Ti3Rh2Cd3 (P4/mmm) by DFT (r2SCAN) (remark: the magnetic order is undecided) → maximum local magnetic moment 0.75 μ_B, saturation magnetization 0.00 T, modulus of the electron spin polarization P(EF) 0.00 %, E(lowest non-FM order) − E(FM) -2 meV per magnetic atom